According to scalar-relativistic MP2, a free pair of neutral chlorine and tin atoms (lowest electronic state found, head-on collision, vs. center-of-mass energy) (remark: not checked against measurements; less sure, as one determinant describes the pair poorly) has a distance of closest approach (at 1000 eV) of 0.583 Å.